{"compound": "orthorhombic ordered AlP0.5As0.25Sb0.25", "space_group": "Pmm2, orthorhombic", "method": "PBE+D3(BJ)", "effective mass of electrons [m_e]": 0.27}
{"compound": "smithsonite (ZnCO3)", "space_group": "R-3c", "system": "+3% biaxial strain in the (10-10) plane", "method": "DFT-PBE", "effective mass of electrons [m_e]": 0.66}
{"compound": "cubic ZrPbSr2O6", "space_group": "Fm-3m, cubic", "method": "DFT-r2SCAN", "effective mass of electrons [m_e]": 0.38}
{"compound": "cubic Zr3SiO8", "space_group": "P-43m, cubic", "system": "+3.6% strain applied along the [110] axis", "method": "DFT-PBEsol", "effective mass of electrons [m_e]": 2.56}
{"compound": "trigonal lanthanum yttrium oxide", "space_group": "P3m1, trigonal", "method": "DFT (LDA)", "effective mass of electrons [m_e]": 0.97}
{"compound": "monoclinic InSc4YN6", "space_group": "C2/m, monoclinic", "system": "+2.4% isotropic strain within the (001) plane", "method": "DFT-PBEsol", "remark": "doubtful", "effective mass of electrons [m_e]": 0.32}
{"compound": "monoclinic Ta2LuYO8", "space_group": "P2, monoclinic", "system": "-1.2% isotropic strain within the (010) plane", "method": "SCAN", "effective mass of electrons [m_e]": 1.80}
{"compound": "hexagonal MoSSe", "space_group": "P-6m2, hexagonal", "method": "PBE+D3(BJ)", "effective mass of electrons [m_e]": 0.65}